DFT results

At the DFT (r2SCAN) level, GeSi2N4 [R3m] (8 GPa) shows a dilatation ΔV/V of -2.535 %.